First-principles data

Ca3Mn2Si3O12 (I41/a) was studied in r²SCAN+U, where its elastic shear modulus equals 64 GPa and its tensile modulus equals 167 GPa.
Within HSE, tetragonal spinel copper(II) chromite is found to have an enthalpy of formation of -1.89 eV per atom. Measurements on it find a formation enthalpy of -1293 kJ/mol, or -1.9151 eV/atom (298 K).
Ga2TeS2 (I41md) was studied in r²SCAN+rVV10, where its density ρ equals 4.32 g/cc, its energy relative to the most stable decomposition products equals -18 meV/atom and its cohesion energy equals 3.61 eV per atom.
Within r²SCAN, the (1 1 0) facet of AuTl8 (I4/mmm) is found to have a γ_surf of 0.27 J/m2.
Pt6Cu5Sn (Immm) was studied in r²SCAN+rVV10, where its ¹¹⁹Sn Mössbauer quadrupole splitting ΔEQ equals 0.51 mm/s.
LaCu6Ag6 (Immm) was studied in GGA-PBEsol, where its K0 equals 120 GPa.
Within GGA-PBEsol, TiVN2 (R-3m) is found to have a net spin moment of 0.00 μB/atom.
Within HSE, CuGa2AsTe2 (I-4m2) is found to have a κL along the highest-κL direction (BTE, HSE06, 300 K) of 13.80 W/(m K).
tetragonal PbVO3 was studied in HSE (remark: without scattering by spins), where its κL along a at 300 K (HSE06, BTE) equals 12.97 W/(m K), its b-axis lattice thermal conductivity at 300 K (HSE06, phonon BTE) equals 12.97 W/(m K), its component of the lattice thermal conductivity tensor along c at 300 K (DFT-HSE06, BTE) equals 6.82 W/(m K), its κL,avg (300 K, isotopically pure, BTE, HSE06) equals 10.95 W/(m K) and its κL along the highest-κL direction (BTE, HSE06, 300 K) equals 12.97 W/(m K).
YRh3B2 (P6/mmm) was studied in r²SCAN, where its K0 equals 225 GPa.
Within r²SCAN0, benitoite-type BaSi4O9 is found to have a calculated electronic band gap of 7.29 eV.
breyite (calcium metasilicate) (P-1) was studied in r²SCAN, where its LTC in the direction of easiest heat flow at 300 K from the phonon Boltzmann equation at the r2SCAN level equals 3.61 W/(m K).
CdZn4Se5 (I-4) was studied in r²SCAN+rVV10, where its density ρ equals 5.43 g/cc, its energy relative to the most stable decomposition products equals 5 meV/atom and its cohesion energy equals 2.96 eV per atom.
cinnabar (mercuric sulfide) (temperature: 600, bands: hse06, doping: 20) was studied in Boltzmann transport at a constant relaxation time (r²SCAN's bands fitted to HSE06's, with spin-orbit coupling), where its Seebeck coefficient at 600 K and an electron concentration of 10²⁰ cm⁻³ in the constant relaxation time approximation equals -117 uV/K, its conductivity effective mass at an electron concentration of 10²⁰ cm⁻³ and 600 K equals 0.42 m_e, its complexity factor Nv*K* at an electron doping level of 10²⁰ cm⁻³ and T = 600 K equals 1.2, its maximum n-type power factor at 600 K (τ = 10 fs) equals 9.2 μW/(cm K²), its n-type PF_max (best axis, 600 K, τ = 10 fs) equals 11.4 μW/(cm K²) and its thermoelectric power factor (PF) anisotropy ratio, best/worst axis, with electron doping optimized for the best axis (T = 600 K) equals 1.5.
BaCaSi (Pnma) was studied in HSE, where its κL along a at 300 K (HSE06, BTE) equals 1.79 W/(m K), its b-axis lattice thermal conductivity at 300 K (HSE06, phonon BTE) equals 2.23 W/(m K), its component of the lattice thermal conductivity tensor along c at 300 K (DFT-HSE06, BTE) equals 1.92 W/(m K), its phonon MFP at 50% of cumulative κL at 300 K from the HSE06 Boltzmann transport equation equals 40.0 nm, its κL,avg (300 K, isotopically pure, BTE, HSE06) equals 2.00 W/(m K) and its HSE06 four-phonon scattering fraction for heat-carrying modes at 300 K equals 9.3 %.
LiCuF2 (R-3m) was studied in HSE, where its calculated electronic band gap equals 3.62 eV.
Within HSE, NbSeSCl2 (C2/m) is found to have a calculated minimum direct band gap of 2.17 eV.
Within r²SCAN, Y3FeAl3Si2 (P-62m) is found to have a net spin moment of 0.00 μB/atom.
Within r²SCAN, Mn5Ge (Cmmm) (remark: the magnetic order is undecided) is found to have a maximum atomic magnetic moment μ_max of 3.72 Bohr magnetons, a magnetization of 0.33 T and a magnitude of the spin polarisation P at the Fermi energy of 2 %.
Ba2ZrS4 (I4/mmm) was studied in DD-r²SCANH with spin-orbit coupling, where its calculated electronic band gap equals 1.79 eV.
Within r²SCAN, cubic antiperovskite manganese copper nitride is found to have an average volume per atom of 12.2 Å³/atom.
The (1 0 3) facet of YMg2In3 (Pmmm) was studied in GGA-PBEsol, where its γ_surf equals 0.80 J/m2.
Within r²SCAN, CaY2O4 (Fd-3m) is found to have a net spin moment of 0.00 μB/atom.
Within DFT (r²SCAN), copper metavanadate (CuV2O6) (P-1) (start: r²SCAN) is found to have a r²SCAN bandgap before the G₀W₀ correction of 1.35 eV.
Within r²SCAN+rVV10, the (11-20) surface of CdAlAsSe (R3m) is found to have a γ_surf of 0.66 J/m2.
Within Boltzmann equation in r²SCAN, Gd6WO12 (R-3) is found to have a relative coherence contribution to the lattice thermal conductivity at 300 K (BTE, r2SCAN) of 11.02 % and an average frequency-normalised phonon linewidth at 300 K (Boltzmann transport, r2SCAN) of 2.57 %.
K2SeS2 (Cmc21) was studied in r²SCAN+rVV10, where its lowest optical phonon frequency at Γ equals 71 cm^-1, its max. Gamma-point phonon frequency (incl. LO/TO splitting) equals 377 cm^-1 and its average frequency of the IR-active modes equals 123 cm^-1.
Within r²SCAN, Y4Si3 (I-43d) is found to have an average volume per atom of 24.3 Å³/atom.
La3Sc2Ga3O12 (Ia-3d) was studied in TASK, where its calculated min. direct gap minus Eg (TASK mGGA) equals 0.00 eV.
Ca4ZnO5 (I4) was studied in r²SCAN, where its calculated minimum direct band gap equals 3.95 eV.
Mn2Pd6Cu (P42/mnm) was studied in r²SCAN+rVV10, where its average volume per atom equals 14.3 Å³/atom.
Within HSE06 with spin-orbit coupling where it matters, over all directions, CuGaGeS4 (I-4) is found to have an effective mass of electrons of 0.27 m_e.